crystal & symmetry & theory & remark & result \\
\hline
monoclinic Ca$_{2}$LaYGa$_{4}$Si$_{4}$ & C2/m & r²SCAN & doubtful & mean distance from Si to its 3 nearest neighbours 2.403 Å \\
monoclinic Sr$_{4}$Ni$_{4}$Sn$_{2}$Si$_{3}$Ge$_{3}$ & Cm & r²SCAN & - & mean distance from Si to its 3 nearest neighbours 2.425 Å; mean distance from Ge to its 3 nearest neighbours 2.482 Å \\
monoclinic Hg$_{4}$SiGe$_{3}$S$_{4}$ & Cm & PBEsol & - & mean distance from Si to its 3 nearest neighbours 2.309 Å \\